Calculated properties

compound  space group  case  theory  remark  result
Hf2GaC  #194  -  DFT (r2SCAN)  -  a-axis length 3.280 Å; unit cell dimension c 13.91 Å
lithium potassium sulfate  #173  neutral point defect V_O (2-fold site), 42-atom supercell, elemental reference states  revTPSS  doubtful: it includes the strain energy of another functional's geometry  defect formation enthalpy ΔHf 2.9 eV
YbPd2  #227  -  SevenNet-l3i5 (machine-learned potential)  -  mean atomic volume 19 Å^3/atom
δ′-Ti2N  I41/amd  Sr substituting for Ti, 1 in 20  DFT (PBEsol)  -  ΔE_sub 4.3 eV
PdPtOCl2  #15  -  DFT (r2SCAN)  -  hole conductivity effective mass (directional harmonic mean) 1.741 m_0; Pd2OCl2–Pt2OCl2 mixing energy (I41/amd endmembers as reference) -2.981 meV per atom
WAlO4  #12  point defect Co_Al, 12.5% Co doping  hybrid DFT (HSE06)  doubtful: the cells may differ in a second way, such as a distortion that only some of them made, so their differences needn't come from the stated change  calculated largest Eg near the Fermi energy 2.026 eV; calculated gap between the highest occupied and lowest unoccupied levels 2.026 eV
Ti2TaNbO8(001)  #71  10.1 Å thick layer  hybrid DFT (HSE06)  doubtful  vacuum work function 4.0 eV
Zr2Co12Si7  P-6  Ga substituting for Si (site 1 of 3), 1 in 14  PBEsol+DMFT  -  largest long-lived d-shell local moment in the paramagnetic state 0.316 μ_B; largest equal-time local magnetic moment of any d shell 1.494 μ_B
Cs2LiCrBr6(10-10)  #164  6.4 Å thick layer  DFT (PBEsol)  -  maximum local spin moment 2.742 μ_B
nickel metavanadate  #38  -  PBEsol+U  doubtful  electron effective mass 2.08 m_0
LaVN2  #144  -  HSE12s  -  electronic density of states near the Fermi level (within about 0.4 eV) 0.463 states/eV per atom
InAl2P2As  -  thin (100)-oriented layer, about 8 Å thick, orientation given in the ordered crystal's axes, with antimony in place of the outermost arsenic  DFT (r2SCAN)  -  calculated direct band gap 1.435 eV
CuBSe2  #33  -  DFT (PBEsol)  -  mean atomic volume 17 Å^3/atom
ZrNiSi2(001)  #63  3.8 Å thick layer  DFT (PBEsol)  -  electronic density of states near the Fermi level (within about 0.2 eV) 0.654 states/eV per atom
YSc2S3  P-3m1  (10-10) surface, 9.6 Å film  SevenNet-0 (machine-learned potential)  -  surface energy σ 0.9 J/m2
Ba2Ag2Zn4GaPb  #5  -  DFT (PBEsol)  -  electronic density of states near the Fermi level (within about 0.4 eV) 0.518 states/eV per atom; BaAgZn2Ga–BaAgZn2Pb mixing energy (Imm2 endmembers as reference) -12.57 meV per atom